{"compound": "K2CdSnS4(100) slab", "space_group": "I-4", "system": "18.1 Å film", "method": "HSE", "calculated smallest direct gap [eV]": 2.896}
{"compound": "B1 PbSe", "system": "Br on the Se site (Br_Se), 1 in 16", "method": "r²SCAN", "substitution energy [eV]": 0.15}
{"compound": "Ti4CO", "space_group": "I41md", "system": "(110) surface, 4.9 Å film", "method": "GGA-PBEsol", "surface energy [J/m²]": 2.79}
{"compound": "In2SnTeO8", "space_group": "Cmmm", "method": "r²SCAN+rVV10", "calculated widest gap near the Fermi level [eV]": 1.397, "calculated gap between filled and empty levels [eV]": 1.397}
{"compound": "ordered In0.2Al0.8Sb(100) slab", "space_group": "I-4", "system": "19.7 Å film", "method": "GGA-PBEsol", "calculated band gap [eV]": 0.58}
{"compound": "ZrRhNiIn", "space_group": "F-43m", "system": "neutral missing Rh atom (V_Rh), 32-atom cell", "method": "SCAN+rVV10", "density of states within about 0.4 eV of the Fermi level [states/eV per atom]": 0.704}
{"compound": "LaAsS", "space_group": "Pnma", "system": "neutral As-on-S antisite (As_S), 48-atom cell, from the pure elements", "method": "r²SCAN", "formation energy [eV]": 3.03}
{"compound": "MgLa2SiO6(100) slab", "space_group": "I4/m", "system": "5.4 Å film", "method": "r²SCAN", "electron affinity [eV]": 1.70}
{"compound": "Pd13Sn2", "space_group": "P-1", "system": "neutral missing Pd atom (V_Pd) (site 3 of 7), 30-atom cell, Pd-rich", "method": "r²SCAN", "formation energy [eV]": 0.95}
{"compound": "ordered Mg0.2Cd0.8S", "space_group": "I-4m2", "method": "N12-SX", "calculated smallest direct gap [eV]": 2.568}
{"compound": "PtInF6", "space_group": "C2/m", "system": "Sn on the In site (Sn_In), 1 in 4", "method": "r²SCAN+D3(BJ)", "substitution energy [eV]": 0.37}
{"compound": "Mo3Al8", "space_group": "C2/m", "system": "Sn on the Al site (Sn_Al) (site 2 of 4), 1 in 24", "method": "GGA-PBEsol", "density of states within about 0.4 eV of the Fermi level [states/eV per atom]": 0.232}
{"compound": "CaNiAsN(100) slab", "space_group": "P4/nmm", "system": "7.3 Å film", "method": "GGA-PBEsol", "calculated band gap [eV]": 0.00}
{"compound": "BaCu4P2", "space_group": "R-3m", "method": "GGA-PBEsol", "formation energy [eV per atom]": -0.42}
{"compound": "ordered GaP0.625As0.375", "space_group": "P3m1", "system": "Al on the Ga site (Al_Ga) (site 2 of 8), 1 in 24", "method": "PET-OMat-S+D3(BJ) (machine-learned potential)", "substitution energy [eV]": -0.35}
{"compound": "CoPd4Ni3", "space_group": "P3m1", "system": "(11-20) surface, 6.6 Å film", "method": "HISS", "remark": "doubtful: it includes the strain energy of another functional's geometry", "surface energy [J/m²]": 1.20}